r2SCAN+rVV10 run on single W atom adsorbed on Al(111) (remark: this method missed its lab check on barriers; the search for paths was incomplete; a lower route may have been missed; functionals disagree on its spin) finished: adatom–surface atom exchange barrier, Eex = 0.225 eV
r2SCAN+rVV10 run on single Rh atom adsorbed on Ta(100) (remark: this method missed its lab check on barriers) finished: adatom–surface atom exchange barrier, Eex = 2.209 eV
PBEsol run on a single Mo adatom on two layers of pseudomorphic Pd on Mo(110) (remark: not checked against measurements; the search for paths was incomplete; a lower route may have been missed; a lower site may have been missed; the adatom is metastable, as it's lower once it enters or rearranges the surface; it may sink or react before it hops; the adatom is partly embedded, or the surface buckles under it; probably depends on the cell's size; the added element's arrangement is assumed) finished: adatom–surface atom exchange barrier, Eex = 0.241 eV